[r2SCAN+rVV10] HfO2 in its antipolar Pbca polymorph with 6.25% of the cation sites occupied by Y, 1.56% O vacancies for compensation and a layered dopant arrangement filling adjacent cation planes in turn normal to the polar phase's c direction, stress-free, Hf30Y2O63 cell: min(apc, bpc, cpc) = 5.009 Å, intermediate pseudo-cubic cell parameter = 5.074 Å, length of the longest pseudocubic cell edge = 5.230 Å
[DFT (PBEsol)] antipolar orthorhombic (Pbca) Hf0.5Zr0.5O2 doped with 12.5 cat.% Ga, charge-compensated by oxygen vacancies on 3.12% of the O sites, clamped to the polar phase's (001) plane at 0% biaxial strain, in its own lowest orientation, one quasi-random Hf14Zr14Ga4O62 cell (remark: not checked against measurements): min(apc, bpc, cpc) = 5.013 Å, intermediate pseudo-cubic cell parameter = 5.020 Å, length of the longest pseudocubic cell edge = 5.244 Å
[DFT (PBEsol)] antipolar orthorhombic (Pbca) HfO2 with Gd on 6.25% of the cation sites and compensating vacancies on 1.56% of the O sites, clamped to the polar phase's (001) plane at +1% biaxial strain, in its own lowest orientation, one quasi-random Hf30Gd2O63 cell (remark: not checked against measurements): min(apc, bpc, cpc) = 4.993 Å, intermediate pseudo-cubic cell parameter = 5.086 Å, length of the longest pseudocubic cell edge = 5.299 Å
[DFT (PBEsol)] polar orthorhombic ZrO2 (space group Pca2₁), clamped to the polar phase's (101) plane at -1% biaxial strain, in its own lowest orientation (remark: not checked against measurements): min(apc, bpc, cpc) = 5.000 Å, intermediate pseudo-cubic cell parameter = 5.067 Å, length of the longest pseudocubic cell edge = 5.256 Å
[r2SCAN+rVV10] titanium-doped HfO2 in the polar Pca2_1 phase, Ti on 6.25% of cation sites, clamped to the polar phase's (001) plane at +2% biaxial strain, in its own lowest orientation, one quasi-random Hf30Ti2O64 cell (remark: not checked against measurements): min(apc, bpc, cpc) = 4.950 Å, intermediate pseudo-cubic cell parameter = 5.098 Å, length of the longest pseudocubic cell edge = 5.326 Å
[DFT (LDA)] Sn-substituted Pbca ZrO2 (antipolar orthorhombic), Sn/(all cations) = 6.25%, clamped to the polar phase's (001) plane at +2% biaxial strain, in its own lowest orientation, one quasi-random Zr30Sn2O64 cell (remark: not checked against measurements): min(apc, bpc, cpc) = 4.900 Å, intermediate pseudo-cubic cell parameter = 5.114 Å, length of the longest pseudocubic cell edge = 5.321 Å
[DFT (PBEsol)] antipolar o-HfO2 (Pbca) doped with 12.5 cat.% Gd and with F on 6.25% of the anion sites, stress-free, one quasi-random Hf28Gd4O60F4 cell (remark: not checked against measurements): min(apc, bpc, cpc) = 5.056 Å, intermediate pseudo-cubic cell parameter = 5.113 Å, length of the longest pseudocubic cell edge = 5.254 Å
[r2SCAN+rVV10] polar orthorhombic Hf0.5Zr0.5O2 (space group Pca2₁), clamped to the polar phase's (101) plane at +2% biaxial strain, in its own lowest orientation, one quasi-random Hf16Zr16O64 cell (remark: not checked against measurements): min(apc, bpc, cpc) = 5.072 Å, intermediate pseudo-cubic cell parameter = 5.141 Å, length of the longest pseudocubic cell edge = 5.260 Å
[r2SCAN+rVV10] antipolar orthorhombic (Pbca) ZrO2 with La on 12.5% of the cation sites and compensating vacancies on 3.12% of the O sites, clamped to the polar phase's (001) plane at +2% biaxial strain, in its own lowest orientation, one quasi-random Zr28La4O62 cell (remark: not checked against measurements): min(apc, bpc, cpc) = 5.066 Å, intermediate pseudo-cubic cell parameter = 5.243 Å, length of the longest pseudocubic cell edge = 5.380 Å
[DFT (PBEsol)] antipolar orthorhombic (Pbca) Hf0.5Zr0.5O2 with Ba on 3.12% of the cation sites and compensating vacancies on 1.56% of the O sites, clamped to the polar phase's (111) plane at +3% biaxial strain, in its own lowest orientation, one quasi-random Zr16Hf15BaO63 cell (remark: not checked against measurements): min(apc, bpc, cpc) = 5.100 Å, intermediate pseudo-cubic cell parameter = 5.146 Å, length of the longest pseudocubic cell edge = 5.320 Å
[DFT (LDA)] monoclinic P21/c Hf0.5Zr0.5O2 with 6.25% cation-site Sr doping and 3.12% of O sites vacant for charge compensation, clamped to the polar phase's (001) plane at +2% biaxial strain, in its own lowest orientation, one quasi-random Hf15Zr15Sr2O62 cell (remark: not checked against measurements): min(apc, bpc, cpc) = 5.102 Å, intermediate pseudo-cubic cell parameter = 5.113 Å, length of the longest pseudocubic cell edge = 5.324 Å
[DFT (r2SCAN)] strontium-doped Hf0.5Zr0.5O2 in the polar Pca2_1 phase, Sr on 3.12% of cation sites with compensating V_O on 1.56% of O sites, clamped to the polar phase's (111) plane at +1% biaxial strain, in its own lowest orientation, one quasi-random Zr16Hf15SrO63 cell (remark: not checked against measurements): min(apc, bpc, cpc) = 5.080 Å, intermediate pseudo-cubic cell parameter = 5.118 Å, length of the longest pseudocubic cell edge = 5.299 Å